First-principles data

| formula | case | functional | remark | result |
|---|---|---|---|---|
| reaction 3 MoI4(g) + 1/2 Si2Cl6(g) + 3/2 H2(g) → Mo3Si(s) + 6 I2(g) + 3 HCl(g) | - | CCSD(T) with measured sublimation enthalpies and rev-vdW-DF2's formation energy of the solid | - | reaction enthalpy at 298 K 2.17 eV |
| amorphous HfO2 with 6.7 OH per nm² | full inhibitor layer of diethyl sulfide (bound by Et2S → Et2S*), 1.19 nm² cell, 2.5 molecules per nm² | r2SCAN+rVV10 | one patch of a glass that a learned potential made; this layer may not form | average S-Hf distance in the surface bonds 2.96 angstrom; mean Bader charge of the largest adsorbed fragment of a molecule 0.04 e; Δμ<sub>z</sub> of the cell relative to the uninhibited surface, with z along the outward normal and positive meaning positive end outward 0.62 e Å |
| one Ir atom on free-standing monolayer 1H-WSe2 with one W vacancy | where it lands from below | r2SCAN+rVV10 | this method missed its lab check | Δz from the sheet mid-plane (positive upward) -2.42 angstrom |
| θ-CuAl<sub>2</sub> symmetric tilt grain boundary (101)[010] with substitutional Ti on Al sites | 1.08 solute atoms per nm² | RPBE | not checked against measurements; a lower structure of the clean boundary exists | segregation energy at the most favourable site relative to the corresponding bulk CuAl<sub>2</sub> site, negative if bound -0.14 eV |
| a-InGaZnO<sub>4</sub> (low density, 4.75 g/cc) | Zn atom (bonded to 4 O; 2.82 Å from the defect) at an O vacancy holding one H (charge +1; as H on metal; the missing O was bonded to 1 Ga and 2 Zn; nearest metals Ga at 1.8 Å, Zn at 2.1 Å, Zn at 2.8 Å, In at 3.1 Å and Ga at 3.7 Å) | r2SCAN | not checked against measurements; a learned potential made the glass; without the cell's charged background, about 0.2 eV higher per unit of positive charge; with the core hole its sign may differ | initial-state zinc 1s core-electron binding energy minus its mean value in the film without defects -0.01 eV; initial-state Zn 1s core-level binding energy shift relative to the same atom in the defect-free structure 0.45 eV |
| cyclic adsorbate cyclo[C(CH<sub>3</sub>)CH<sub>2</sub>CH<sub>2</sub>CH<sub>2</sub>CH] on an Ir(211) slab | - | RPBE//rev-vdW-DF2 | the same calculation in rev-vdW-DF2 missed its lab check | adsorption energy E<sub>ads</sub> (negative = bound) -0.86 eV; E<sub>f</sub> (vs. CH<sub>4</sub>(g), H<sub>2</sub>(g)) 5.12 eV |
| the aqueous cleavage of the Si-O bond of Si(OH)2F-OSiH3 (a cluster model of SiO2) by HF | no further explicit waters, etchant at 1 mol/L, associative path | ωB97M-V/SMD//B3LYP-D4 | this method missed its lab check | complexation free energy at 25 °C (reactant complex minus separated reactants) 11.3 kJ/mol; free energy of TS1 (Si–F formation with H transfer) relative to the isolated reactants at 25 °C 90.8 kJ/mol; relative Gibbs energy of intermediate 1 (adduct, 25 °C, separated reactants = 0) 2.2 kJ/mol; G(TS2) − G(separated reactants) for H transfer at 25 °C 94.5 kJ/mol; Gibbs free energy of the second intermediate (adduct) relative to the separated reactants at 25 °C 21.5 kJ/mol; G(product complex) − G(separated reactants) at 25 °C -0.8 kJ/mol |
| elementary step *SiBrCl<sub>3</sub> → *SiCl<sub>3</sub> + *Br on the Si/Ti-terminated (131) facet of TiSi<sub>2</sub> (C54 structure, a < b < c) | - | optB88-vdW//rev-vdW-DF2 | not checked against measurements | energy change of the surface reaction, each species adsorbed on its own -2.49 eV |
| the gas-phase dissociation [NbCl5]2 → NbCl5 + NbCl5 | - | PBE0-D3(BJ)//ωB97X-D3(BJ) | not checked against measurements | BDE(0 K) 0.57 eV |
| bare copper(111) | reaction Ru(chd)(CO)3 → Ru(CO)3* + chd* (Ru(chd)(CO)3 = tricarbonyl(1,3-cyclohexadiene)ruthenium), 0.88 nm² cell | RPBE//r2SCAN+rVV10 | r2SCAN+rVV10 missed its lab check on barriers; a lower path may exist; a lower, reacted state exists; crowded by its periodic images | activation barrier relative to the adsorbed state 0.06 eV |
| Mo((CH3)3CN)2(N(CH3)2) adsorbed on Mo(110) | - | rev-vdW-DF2 | - | shortest Mo-Mo bond length at the adsorbate/surface interface 2.43 angstrom; shortest N–Mo bond length between adsorbate and surface 2.10 angstrom; longest C-C bond length in the adsorbate 1.54 angstrom; longest intra-adsorbate Mo-N bond length 2.17 angstrom; longest intra-adsorbate C-N bond length 1.50 angstrom |
| β-phase Si<sub>3</sub>N<sub>4</sub>(0001) with surface densities of 6.0 nm⁻² for fluorine and 6.0 nm⁻² for NH | reaction Si* + F* + Si(CH3)3(OCH3)(g) → Si(OCH3)* + SiF(CH3)3(g) at a top Si atom (originally bonded to 3 N and 1 F), 1.50 nm² cell | r2SCAN+rVV10 | not checked against measurements | reaction energy of ligand uptake -0.15 eV |